Computed values

According to rev-vdW-DF2, the dissociation step *SiH3SiH2 → *SiH3 + *SiH2 on the (10-15) facet of Ru (remark: this method missed its lab check; an adsorbate has partly split; a lower path, on which other bonds change too, may exist) has an energy barrier for the surface reaction from the adsorbed initial state of 0.30 eV.

At the rev-vdW-DF2 level, the dissociation step *BHN(CH3)2 → *N(CH3)2 + *BH on the (111) facet of Mo (remark: this method missed its lab check) shows an energy barrier for the surface reaction from the adsorbed initial state of 0.71 eV.